compound	symmetry	theory	mean atomic volume [Å³ per atom]
intermetallic Ta6CrRu	I4/mmm, no. 139	MACE-MPA-0 (machine-learned potential)	16.8